First-principles data

short-circuited TiN(111)/Hf0.5Zr0.5O2(001)/TiN(111) capacitor with a polar Pca2_1 film and Ti-terminated electrodes, 8 cation planes thick, ordered alloy, rock-salt TiN strained to fit the film, abrupt single-domain model, polarization counted from cubic fluorite, with La in place of all the outermost cations and 1/2 O removed for each outermost cation at its top interface, polarized toward the top interface, planes counted from the interface that the polarization points away from; r2SCAN+rVV10 (remark: not checked against measurements); layer-resolved out-of-plane cation–anion polar shift (cation layer 2) 0.27 Å; layer-resolved out-of-plane cation–anion polar shift (cation layer 3) 0.28 Å; layer-resolved out-of-plane cation–anion polar shift (cation layer 4) 0.29 Å; layer-resolved out-of-plane cation–anion polar shift (cation layer 5) 0.29 Å; layer-resolved out-of-plane cation–anion polar shift (cation layer 6) 0.28 Å; layer-resolved out-of-plane cation–anion polar shift (cation layer 7) 0.27 Å
(001)-oriented polar orthorhombic ZrO2 (space group Pca2_1) between short-circuited (110)-oriented tungsten electrodes, 8 cation planes thick, bcc W strained to fit the film, abrupt single-domain model, polarization counted from cubic fluorite, with 1/2 N added for each outermost cation at its top interface, polarized toward the top interface, planes counted from the interface that the polarization points away from; r2SCAN+rVV10 (remark: not checked against measurements); layer-resolved out-of-plane cation–anion polar shift (cation layer 2) 0.26 Å; layer-resolved out-of-plane cation–anion polar shift (cation layer 3) 0.28 Å; layer-resolved out-of-plane cation–anion polar shift (cation layer 4) 0.28 Å; layer-resolved out-of-plane cation–anion polar shift (cation layer 5) 0.29 Å; layer-resolved out-of-plane cation–anion polar shift (cation layer 6) 0.29 Å; layer-resolved out-of-plane cation–anion polar shift (cation layer 7) 0.30 Å
(001)-oriented polar orthorhombic Hf0.5Zr0.5O2 (space group Pca2_1) between short-circuited (110)-oriented tungsten electrodes, 8 cation planes thick, ordered alloy, bcc W strained to fit the film, abrupt single-domain model, polarization counted from cubic fluorite, with Mo in place of all the outermost cations and 1 O added for each outermost cation at its top interface, polarized toward the top interface, planes counted from the interface that the polarization points away from; r2SCAN+rVV10 (remark: not checked against measurements); layer-resolved out-of-plane cation–anion polar shift (cation layer 2) 0.30 Å; layer-resolved out-of-plane cation–anion polar shift (cation layer 3) 0.31 Å; layer-resolved out-of-plane cation–anion polar shift (cation layer 4) 0.32 Å; layer-resolved out-of-plane cation–anion polar shift (cation layer 5) 0.32 Å; layer-resolved out-of-plane cation–anion polar shift (cation layer 6) 0.33 Å; layer-resolved out-of-plane cation–anion polar shift (cation layer 7) 0.34 Å
short-circuited TaN(111)/Hf0.5Zr0.5O2(001)/TaN(111) capacitor with a polar Pca2_1 film and Ta-terminated electrodes, 8 cation planes thick, ordered alloy, rock-salt TaN strained to fit the film, abrupt single-domain model, polarization counted from cubic fluorite, with 1/2 F added for each outermost cation at its top interface, polarized toward the top interface, planes counted from the interface that the polarization points away from; r2SCAN+rVV10 (remark: not checked against measurements; an electrode reconstructed); layer-resolved out-of-plane cation–anion polar shift (cation layer 2) 0.26 Å; layer-resolved out-of-plane cation–anion polar shift (cation layer 3) 0.27 Å; layer-resolved out-of-plane cation–anion polar shift (cation layer 4) 0.28 Å; layer-resolved out-of-plane cation–anion polar shift (cation layer 5) 0.28 Å; layer-resolved out-of-plane cation–anion polar shift (cation layer 6) 0.28 Å; layer-resolved out-of-plane cation–anion polar shift (cation layer 7) 0.27 Å
(001)-oriented polar orthorhombic HfO2 (space group Pca2_1) between short-circuited (110)-oriented platinum electrodes, 8 cation planes thick, fcc Pt strained to fit the film, abrupt single-domain model, polarization counted from cubic fluorite, polarized from bottom to top, with one O moved from the film's outermost layer into the electrode at the top interface, one per 79 Å², neutral cell, planes counted from the interface that the polarization points away from; r2SCAN+rVV10 (remark: not checked against measurements; the electrode is strained by up to 6.2%; an electrode reconstructed; the defect may be spread over several sites); layer-resolved out-of-plane cation–anion polar shift (cation layer 2) 0.30 Å; layer-resolved out-of-plane cation–anion polar shift (cation layer 3) 0.31 Å; layer-resolved out-of-plane cation–anion polar shift (cation layer 4) 0.31 Å; layer-resolved out-of-plane cation–anion polar shift (cation layer 5) 0.31 Å; layer-resolved out-of-plane cation–anion polar shift (cation layer 6) 0.32 Å; layer-resolved out-of-plane cation–anion polar shift (cation layer 7) 0.34 Å